DFT results

According to r2SCAN+rVV10, rubidium cerium zinc sulfide (RbCeZnS₃) (Cmcm, no. 63) has a magnetic moment of 0.00 μB per atom.
According to DFT-r2SCAN, Sc₅Ge₂Se₂ (Cmce, no. 64) has a magnetic moment of 0.26 μB per atom.